Calculated properties

r²SCAN gives a neutral Cd vacancy in wurtz-stannite Li2CdGeS4 (Cd-rich conditions) a defect formation energy of 3.81 eV.